Calculated properties

## Sr2SnPbO6 in I4/m
DFT (r2SCAN) results
calculated bandgap: 1.33 eV

## monoclinic Mo4S3Se4Te in Cm, no. 8, -1.6% uniaxial deformation along [010]
r2SCAN+D3(BJ) results
volume: 19.9 A^3/atom

## monoclinic Hf2ZrTiSi4 in Pm, no. 6
DFT (PBE) results
average DOS within approximately ±0.2 eV of the Fermi level: 0.273 states/eV per atom

## In3NPAs in P3m1
DFT (PBEsol) results
E_f: 0.04 eV/atom

## tetragonal NbTaW2 in P4/mmm, no. 123
DFT (PBEsol) results
E_f: -0.07 eV/atom

## orthorhombic NiCu2Al5 in Pmm2, no. 25
PET-OMat-S (machine-learned potential) results
G_H: 36.76 GPa
VRH Young's modulus: 98.96 GPa

## trigonal In2TeSe in P3m1, no. 156
r2SCAN+D3(BJ) results
direction-averaged hole mass m_h (harmonic mean): 0.178 m₀
G_H: 13.97 GPa
VRH Young's modulus: 35.17 GPa
elastic stiffness c11: 62.05 GPa
elastic stiffness c12: 20.08 GPa

## monoclinic BaCaSb4 in Pm, no. 6, (100) in-plane biaxial strain of -3%
DFT (PBEsol) results
lattice parameter a: 4.888 Å
b-axis length: 4.189 Å
c-axis length: 8.990 Å
density: 6.144 g/cm³
mean NN distance: 3.063 Å
min. Sb–1NN distance: 2.912 Å

## ScInY2O6 in R3, -3% biaxial strain in the (10-10) plane, other dimensions held
DFT (PBEsol) results
mean biaxial stress (tension positive): -11.11 GPa

## rhombohedral MgZn2In2O6 in R3m, no. 160
DFT (PBE) results
conduction-band effective mass: 0.18 m₀

## trigonal ZrS2 in P-3m1, no. 164, keeping the TiS2 lattice
optB88-vdW results
lowest Γ-point phonon frequency excluding acoustic modes (imaginary reported as negative): 151.3 cm^-1

## ZrTi9Ge6 in Amm2, at 6 GPa
DFT (r2SCAN) results
volume: 15.8 A^3/atom

## HgRuP2 in R3m
DFT (PBE) results
average DOS within approximately ±0.2 eV of the Fermi level: 0.790 states/eV per atom
average Fermi velocity: 3.745 10⁵ m/s

## h-WO3 in P6/mmm, no. 191
MACE-MPA-0 (machine-learned potential) results
bulk modulus B: 163 GPa
expt.: WO3 (P21/c): bulk modulus 27 GPa

## orthorhombic Cs2MnSe2 in Ibam, no. 72, keeping the Cs2MnTe2 lattice
DFT (PBEsol) results
remark: doubtful
direction-averaged hole mass m_h (harmonic mean): 1.335 m₀

## trigonal Cd5HgTe6 in P3m1, no. 156
DFT (PBE) results
remark: doubtful: the gap is so narrow that the bands may be inverted
direction-averaged hole mass m_h (harmonic mean): 0.080 m₀

## orthorhombic TiVCo2Si2 in Pmc21, no. 26
PET-OMat-S (machine-learned potential) results
bulk modulus B: 189 GPa

## hexagonal Sc2GaBi3 in P-6m2, no. 187, keeping the Sc2AlBi3 lattice
DFT (PBEsol) results
average DOS within approximately ±0.2 eV of the Fermi level: 0.671 states/eV per atom

## TiPtSi2 in Pmmm
SCAN results
remark: doubtful: it includes the strain energy of another functional's geometry
E_f: -0.65 eV/atom

## tetragonal KLaSn2O6 in P4/mmm, no. 123
PBE+D3(BJ) results
conduction-band effective mass: 0.21 m₀

## body-centered cubic Ba
DFT (PBEsol) results
average DOS within approximately ±0.2 eV of the Fermi level: 1.234 states/eV per atom
average Fermi velocity: 3.662 10⁵ m/s
intraband plasma frequency ω_p (isotropic average): 3.049 eV
directionally averaged resistivity–mean free path product: 22.53 10⁻¹⁶ Ω m²

## beta-FeB in Pnma, +0.8% biaxial strain in the (001) plane
BLYP results
total magnetic moment per atom: 0.57 μB/atom
expt.: unstrained FeB (Pnma): saturation moment per atom 0.56 μB (extrapolated to 0 K)

## trigonal Hg6S3Se2Te in P3m1, no. 156
Stillinger-Weber (force field) results
G_H: 18.97 GPa
VRH Young's modulus: 51.17 GPa
elastic stiffness c11: 80.88 GPa
elastic stiffness c12: 44.55 GPa
elastic stiffness c13: 41.65 GPa
elastic stiffness c33: 89.83 GPa

## trigonal InGa3Se3S in P3m1, no. 156
PBE+D3(BJ) results
conduction-band effective mass: 0.12 m₀